First-principles data

C2GeSi3 (#119) by PET-OMAD-S (machine-learned potential) → elastic constant C44 104.5 GPa, Poisson's ratio (Hill average) 0.281, Vickers hardness (empirical estimate) 11.68 GPa, longitudinal speed of sound in a polycrystal 8.176 km/s, transverse speed of sound in a polycrystal 4.514 km/s, elastic Debye temperature 633.7 K
Ag2In2SSe3 (#5), -0.75% uniaxial strain along [100] by PET-MAD-S 1.6 (machine-learned potential) → energy relative to the unstrained cell 0.143 meV/atom, uniaxial stress, positive in tension -0.214 GPa
NbRu3Si3Zr2 (#38), -2% uniaxial strain along [010] by PBE → density of states within about 0.2 eV of the Fermi level 0.591 states/eV per atom
PdNiSi2 (Pmc21), -1% uniaxial strain along [001] by PBEsol (remark: doubtful) → energy relative to the unstrained cell 0.938 meV/atom